{"compound": "hexagonal AuCu6Sn", "space_group": "P-6m2", "method": "PBEsol", "remark": "without LO-TO splitting", "highest Γ-point phonon frequency [cm-1]": 224}
{"compound": "Pb2HFBr2", "space_group": "P-4m2", "method": "PBEsol", "remark": "doubtful: it relaxed to a cell whose proportions differ from the given one's by over 8%; without LO-TO splitting", "highest Γ-point phonon frequency [cm-1]": 690}
{"compound": "orthorhombic NiSi3Zr", "space_group": "Cmmm", "method": "PBEsol", "remark": "without LO-TO splitting", "highest Γ-point phonon frequency [cm-1]": 513}
{"compound": "cubic Laves phase Co2Y", "method": "r2SCAN", "remark": "without LO-TO splitting", "highest Γ-point phonon frequency [cm-1]": 245}
{"compound": "tetragonal Ag8Ga", "space_group": "I4/mmm", "method": "GFN1-xTB (tight binding)", "remark": "without LO-TO splitting", "highest Γ-point phonon frequency [cm-1]": 151}
{"compound": "Ta3Ag2", "space_group": "I4/mmm", "method": "MACE-MPA-0 (machine-learned potential)", "remark": "without LO-TO splitting", "highest Γ-point phonon frequency [cm-1]": 133}
{"compound": "cubic Si3U", "space_group": "Pm-3m", "system": "+1% biaxial strain in the (001) plane", "method": "HSE06", "remark": "without LO-TO splitting", "highest Γ-point phonon frequency [cm-1]": 318}
{"compound": "tetragonal Pt7Zr", "space_group": "I4/mmm", "method": "EAM (force field)", "remark": "without LO-TO splitting", "highest Γ-point phonon frequency [cm-1]": 189}
{"compound": "tetragonal CaCuFeP2", "space_group": "I-4m2", "method": "PBEsol", "remark": "not the ground state; without LO-TO splitting", "highest Γ-point phonon frequency [cm-1]": 338}
{"compound": "SiTeZr", "system": "nanosheet, +3% uniaxial strain along a shortest lattice vector, other dimensions held", "method": "r2SCAN", "remark": "without LO-TO splitting", "highest Γ-point phonon frequency [cm-1]": 336}
{"compound": "orthorhombic CuFe3Ni7Pt", "space_group": "Pmmm", "method": "PBEsol", "remark": "without LO-TO splitting", "highest Γ-point phonon frequency [cm-1]": 280}
{"compound": "Ce2Pt4ZnPb3", "space_group": "P-4m2", "method": "PET-OMat-S (machine-learned potential)", "remark": "without LO-TO splitting", "highest Γ-point phonon frequency [cm-1]": 164}
{"compound": "hexagonal Ag2SbY", "space_group": "P6_3/mmc", "method": "PET-OMat-S (machine-learned potential)", "remark": "without LO-TO splitting", "highest Γ-point phonon frequency [cm-1]": 144}
{"compound": "hexagonal AlFeU", "space_group": "P-62m", "method": "PET-OMat-S (machine-learned potential)", "remark": "without LO-TO splitting", "highest Γ-point phonon frequency [cm-1]": 411}
{"compound": "monoclinic Au2HgS3SeSi", "space_group": "Cm", "method": "MACE-MPA-0 (machine-learned potential)", "remark": "doubtful: it relaxed to a cell whose proportions differ from the given one's by over 8%; without LO-TO splitting", "highest Γ-point phonon frequency [cm-1]": 456}
{"compound": "tetragonal Cd2Se2TeZn", "space_group": "I-4m2", "method": "Stillinger-Weber (force field)", "remark": "without LO-TO splitting", "highest Γ-point phonon frequency [cm-1]": 303}